{"formula": "F on O's site in amorphous In-Ga oxide (In:Ga = 3:1)", "case": "charge -1, as a fluoride ion, with two electrons trapped near it, with F bonded to In at 2.18 Å, In at 2.19 Å, In at 2.37 Å", "xc": "r2SCAN", "remark": "a learned potential made the glass; in a larger cell the conduction band may take its electrons", "highest harmonic wavenumber of the defect's atoms, with the host held [cm-1]": 406, "Bader charge of that F [e]": -0.80}
{"formula": "nitrogen-on-oxygen substitutional defect in InGaZnO₄ (amorphous, low density, 5.53 g/cm³)", "case": "charge -1, as a nitride ion, with N bonded to Zn at 1.89 Å, Ga at 1.89 Å, Zn at 1.96 Å, Zn at 1.97 Å", "xc": "r2SCAN", "remark": "a learned potential made the glass", "highest harmonic wavenumber of the defect's atoms, with the host held [cm-1]": 646, "Bader charge of that N [e]": -1.54}
{"formula": "interstitial oxygen in amorphous gallium zinc oxide (Ga:Zn = 5:1)", "case": "charge -2, as an oxide ion, with O bonded to Ga at 1.84 Å, Ga at 1.89 Å, Zn at 1.95 Å", "xc": "r2SCAN", "remark": "a learned potential made the glass", "highest harmonic wavenumber of the defect's atoms, with the host held [cm-1]": 650, "Bader charge of that O [e]": -1.30}
{"formula": "F on O's site in amorphous In-Ga-Zn oxide (In:Ga:Zn = 1:1:2)", "case": "charge -1, as a fluoride ion, with two electrons trapped near it, with F bonded to Ga at 2.00 Å, Zn at 2.07 Å, Zn at 2.16 Å", "xc": "r2SCAN", "remark": "a learned potential made the glass; in a larger cell the conduction band may take its electrons; the ion has left its site, so it's more like an interstitial near a neutral vacancy", "highest harmonic wavenumber of the defect's atoms, with the host held [cm-1]": 354, "Bader charge of that F [e]": -0.80}
{"formula": "substitutional fluorine impurity (F_O) in an amorphous oxide of In and Zn in the atomic ratio 2:1", "case": "q = +1, fluoride, d(F–In) = 2.06 Å, 2.17 Å", "xc": "r2SCAN", "remark": "a learned potential made the glass", "highest harmonic wavenumber of the defect's atoms, with the host held [cm-1]": 489, "Bader charge of that F [e]": -0.80}
{"formula": "O interstitial in amorphous In-Ga-Zn-O (In:Ga:Zn = 1:1:4)", "case": "charge -2, as an oxide ion, with O bonded to Ga at 1.86 Å, Zn at 1.92 Å, Zn at 1.95 Å", "xc": "r2SCAN", "remark": "a learned potential made the glass", "highest harmonic wavenumber of the defect's atoms, with the host held [cm-1]": 628, "Bader charge of that O [e]": -1.30}
{"formula": "substitutional F at the O site in a-InGaZnO with In:Ga:Zn = 1:3:6", "case": "net charge +1, threefold-coordinated fluoride, F–Zn distances 2.01, 2.05, 2.10 Å", "xc": "r2SCAN", "remark": "a learned potential made the glass", "highest harmonic wavenumber of the defect's atoms, with the host held [cm-1]": 349, "Bader charge of that F [e]": -0.79}
{"formula": "substitutional F at the O site in a-InGaZnO with In:Ga:Zn = 4:2:3", "case": "charge -1, as a fluoride ion, with two electrons trapped near it, with F bonded to Zn at 2.10 Å, In at 2.14 Å, In at 2.27 Å", "xc": "r2SCAN", "remark": "a learned potential made the glass; the ion has left its site, so it's more like an interstitial near a neutral vacancy", "highest harmonic wavenumber of the defect's atoms, with the host held [cm-1]": 406, "Bader charge of that F [e]": -0.80}
{"formula": "F interstitial in amorphous In-Ga-Zn-O (In:Ga:Zn = 2:1:1)", "case": "charge -1, as a fluoride ion, with F bonded to In at 2.15 Å, Zn at 2.19 Å, Ga at 2.28 Å, In at 2.61 Å", "xc": "r2SCAN", "remark": "a learned potential made the glass", "highest harmonic wavenumber of the defect's atoms, with the host held [cm-1]": 410, "Bader charge of that F [e]": -0.82}
{"formula": "substitutional N at the O site in a-InGaZnO with In:Ga:Zn = 1:3:2", "case": "charge -1, as a nitride ion, with N bonded to Ga at 1.84 Å, Zn at 1.92 Å, Ga at 1.95 Å, Zn at 1.99 Å", "xc": "r2SCAN", "remark": "a learned potential made the glass", "highest harmonic wavenumber of the defect's atoms, with the host held [cm-1]": 752, "Bader charge of that N [e]": -1.58}
{"formula": "substitutional N at the O site in a-InGaZnO with In:Ga:Zn = 2:1:3", "case": "charge -1, as a nitride ion, with N bonded to Zn at 1.93 Å, Zn at 2.00 Å, In at 2.13 Å, In at 2.16 Å", "xc": "r2SCAN", "remark": "a learned potential made the glass", "highest harmonic wavenumber of the defect's atoms, with the host held [cm-1]": 646, "Bader charge of that N [e]": -1.53}
{"formula": "Cl on O's site in amorphous In-Ga oxide (In:Ga = 1:2)", "case": "charge +1, as a chloride ion, with Cl bonded to Ga at 2.19 Å, Ga at 2.34 Å", "xc": "r2SCAN", "remark": "a learned potential made the glass", "highest harmonic wavenumber of the defect's atoms, with the host held [cm-1]": 377, "Bader charge of that Cl [e]": -0.63}
{"formula": "O interstitial in amorphous In-Ga-Zn-O (In:Ga:Zn = 1:2:1)", "case": "charge -2, as an oxide ion, with O bonded to Ga at 1.87 Å, Zn at 1.90 Å, In at 2.06 Å", "xc": "r2SCAN", "remark": "a learned potential made the glass", "highest harmonic wavenumber of the defect's atoms, with the host held [cm-1]": 608, "Bader charge of that O [e]": -1.26}
{"formula": "F on O's site in amorphous In-Ga-Zn oxide (In:Ga:Zn = 2:1:2)", "case": "charge +1, as a fluoride ion, with F bonded to Ga at 1.85 Å, In at 2.26 Å, Zn at 2.49 Å", "xc": "r2SCAN", "remark": "a learned potential made the glass", "highest harmonic wavenumber of the defect's atoms, with the host held [cm-1]": 466, "Bader charge of that F [e]": -0.78}